DFT results

a search for surface states (r²SCAN) run on AlGeO3 (space group P-31m) finished: theoretical part of the energy gap E_g taken up by surface states = 4.10 eV